Calculated properties

Ag₈Sn₃VTe₄S₈ [Fmm2, #42]; r2SCAN+rVV10; formation energy -0.27 eV per atom
SrPdTeO₆ [P312, #149], substitutional antimony impurity at the palladium site; r2SCAN, against HSE06's band edges; depth of the donor charge transition level from the CBM 1.04 eV; ionization energy of the deepest defect level, measured from the nearer band edge 1.04 eV
SrCaCrNbO₆(001) [Pc, #7]; r²SCAN; surface energy per unit area 1.34 J/m2
Pd₄Te₃Br₄ [P-1, #2]; HSE06+D3; computed band-gap energy 1.35 eV